Calculated properties

wurtzite ZnO(10-10) bearing 11.9 F per nm² after fluorination, surface O atom (bonded to 3 Zn; 2.7 Å below the adsorbate-free surface's top heavy atom) beside intact adsorbed EtSH, adsorbate coverage of 0.75 per nm²
functional: r2SCAN+rVV10
remark: the surface is metastable, as it has a lower form; a bond of the surface opens
shortest O–Zn bond: 1.88 Å
length of the longest oxygen–zinc bond: 1.91 Å